Simulation summary

crystal	symmetry	theory	absorption of a small sphere in water (400 to 700 nm) [μm²/μm³]	absorption of a small sphere in water (700 to 1350 nm) [μm²/μm³]
Zn$_{3}$AuBa$_{4}$	Pmm2	r2SCAN	36	6.4
Al$_{4}$Pt$_{4}$Ca$_{3}$	I$\bar{4}$3m	r2SCAN	26	5.6
Ir$_{3}$RuZr$_{4}$	I4/mmm	r2SCAN	14	5.5
Hf$_{8}$C$_{4}$N$_{3}$	C2/m	r2SCAN	21	7.5